r2SCAN, with faces that a learned potential relaxed and DFT didn't run on As1 Ca2 Cu1 F2 in P6_3/mmc finished: formation energy of a 5 nm particle, from slabs that a learned potential relaxed and DFT didn't = -2.399 eV per atom
r2SCAN, with faces that a learned potential relaxed and DFT didn't run on Ba1 F5 La1 in R-3m finished: formation energy of a 5 nm particle, from slabs that a learned potential relaxed and DFT didn't = -4.266 eV per atom